Formula  Space group  System  Theory  Remark  Lowest optical phonon at the zone centre (negative if imaginary) [cm⁻¹]
monoclinic C5H10N2O6  No. 4  6 GPa  CHGNet 0.3.0+D3(BJ) (machine-learned potential)  -  55.38
orthorhombic NaP3O4Br2  No. 38  -  MACE-MPA-0 (machine-learned potential)  -  -391.4
orthorhombic Ta3CoAu2Zn6  No. 65  -  DFT (PBEsol)  not the ground state  59.78
rhombohedral Cd6Au  No. 148  -  SevenNet-l3i5 (machine-learned potential)  -  34.80
trigonal Li9Mg2ZnO3  No. 164  -  DFT (PBEsol)  -  69.15
rhombohedral TiSn2S6  No. 148  -  rVV10  -  -88.88
tetragonal Co4AgRu5  No. 123  -  PET-OMat-S (machine-learned potential)  -  55.91
Fe4Co3PdB4  Amm2  -  PET-OMat-S (machine-learned potential)  -  126.0
tetragonal Hf4Fe3Pt  No. 123  -  DFT (PBEsol)  -  41.97
tetragonal ordered Cd0.2Hg0.8Se  No. 82  -  Stillinger-Weber (force field)  -  62.88
YW4Cu3O12  Im-3  -  SevenNet-l3i5 (machine-learned potential)  -  -124.0
hexagonal uranium disilicide  -  -  PET-OMat-S (machine-learned potential)  -  168.4
tetragonal Ta5WMn4  No. 123  -  SevenNet-l3i5 (machine-learned potential)  -  28.69
tetragonal Rh3Ag2In  No. 123  -  DFT (PBEsol)  -  102.9
tetragonal BaPtSi3  No. 107  -  PET-OMAD-S (machine-learned potential)  -  111.9
Cd2SnPbP3Bi  P1  -  MACE-MPA-0 (machine-learned potential)  -  30.99